{"formula": "rock-salt MgO with 2 Sc for Mg and 2 Li for Mg in 16 formula units", "case": "lowest arrangement found, stress-free, space group C2/m", "xc": "r2SCAN+rVV10", "remark": "not checked against measurements", "mean bond length of Mg [Å]": 2.097, "shortest bond of Mg [Å]": 2.051, "effective coordination number of Mg": 6, "largest displacement of Mg from its ideal site [Å]": 0.06, "mean bond length of Sc [Å]": 2.098, "shortest bond of Sc [Å]": 2.031}
{"formula": "(Mg, W) co-doped monoclinic Hf0.5Zr0.5O2 (P21/c) with 3.12% Mg and 3.12% W on the cation sites", "case": "fully relaxed, single Hf15Zr15MgWO64 SQS", "xc": "r2SCAN+rVV10", "mean bond length of Mg [Å]": 2.140}